ordered HfSe₀.₇₅S₁.₂₅, two-dimensional crystal; WC (remark: doubtful: it includes the strain energy of another functional's geometry); E_mix (reference: HfSe₂ and HfS₂ sheets of the same type): 0.691 meV atom⁻¹